DFT results

Task: estimate the GGA-PBEsol result for one adsorbed ruthenium atom at a step with a triangular microfacet (B type) on the (0001) surface of hafnium (remark: the adatom is metastable, as it's lower once it enters or rearranges the surface).
Answer: energy change on moving from the terrace to the foot of the step -0.911 eV

Q: What does r²SCAN+rVV10 give for one adsorbed indium atom at a step with a triangular microfacet (B type) on the (111) surface of palladium (remark: the slab's magnetism may be an artefact)?
A: The energy change on moving from the terrace to the foot of the step is -0.777 eV.